DFT results

## sinoite (Si2ON2), substitutional fluorine on the oxygen site (F_{O})
r²SCAN results
r_min(F–Si), charge state q = -1: 1.81 Å
off-centre displacement of the F atom at charge -1: 1.53 Å